Simulation summary

GGA-PBEsol gives Pb2V3O8 (C2/m) a density of states within about 0.4 eV of the Fermi level of 0.567 states/eV per atom, a spin polarisation near the Fermi level of 87.78 % and a largest spin moment on one atom of 0.797 μB.

HSE predicts that VMo2Si3C6 (P3m1) (remark: doubtful: the average over energy may be far from the value at the Fermi level itself, and can even change the other way) has a density of states within about 0.4 eV of the Fermi level of 0.281 states/eV per atom.

r²SCAN predicts that Ca4MgZn3Ge4 (Imm2) has a density of states within about 0.4 eV of the Fermi level of 0.127 states/eV per atom.

EV93 gives Fe2AgGa3 (P4/mmm) (ferromagnetically ordered) a density of states within about 0.4 eV of the Fermi level of 0.764 states/eV per atom, a spin polarisation near the Fermi level of -42.93 % and a largest spin moment on one atom of 0.486 μB.

r2SCAN+D3(BJ) predicts that W3VS7Te (P3m1) (spins alternating (10-10) planes) has a density of states within about 0.4 eV of the Fermi level of 0.177 states/eV per atom and a largest spin moment on one atom of 0.473 μB.

r2SCAN+D3(BJ)-ATM predicts that NbMo3S8 (Imm2) has a density of states within about 0.4 eV of the Fermi level of 0.269 states/eV per atom.

GGA-PBEsol predicts that ZrMn2Zn3 (P4/mmm) has a density of states within about 0.4 eV of the Fermi level of 0.670 states/eV per atom and a largest spin moment on one atom of 3.251 μB.

HSE predicts that Ti2RuNi2Si5 (P4mm) has a density of states within about 0.4 eV of the Fermi level of 0.306 states/eV per atom.

r²SCAN gives La4BiAs2Te (Imma) a density of states within about 0.4 eV of the Fermi level of 0.318 states/eV per atom and an energy relative to the P2/m order of 29.24 meV/atom.

r²SCAN predicts that Fe4Pd4Pt5 (I4/m) (on the lattice of Fe4Pd4Ni5) has a density of states within about 0.4 eV of the Fermi level of 0.619 states/eV per atom, a spin polarisation near the Fermi level of -33.19 % and a largest spin moment on one atom of 3.110 μB.

HISS gives Nb2CrMn3Co6 (C2/m) a density of states within about 0.4 eV of the Fermi level of 0.207 states/eV per atom, a spin polarisation near the Fermi level of 40.27 % and a largest spin moment on one atom of 3.832 μB.

rMS-RPBEl predicts that InB7P6As2 (P3m1) ((0001)-plane biaxial strain: -0.8%) has a density of states within about 0.4 eV of the Fermi level of 0.104 states/eV per atom.